First-principles data

Crystal  Functional  Remark  E_segr vs the same defect in bulk MoSi2 (<0 = bound) [eV]
diffusion of the pair of substitutional Sn and a vacancy on Si sites along the (114)[1-10] symmetric tilt grain boundary in C11b MoSi2  PBEsol  not checked against measurements; may be too low, as the bulk's cell is small  -3.95